Calculated properties

Q: What does PET-OMat-S (machine-learned potential) give for Al substituting for In in InGaSb2 [Pmc21] (1 in 8)?
A: The ΔE_sub is -0.05 eV.

Task: estimate the r2SCAN result for WAu [Pm3̄m].
Answer: density of states within about 0.4 eV of the Fermi energy 1.101 states/eV per atom and enthalpy of mixing ΔH_mix with respect to pure Im3̄m tungsten and Im3̄m gold 878.1 meV/atom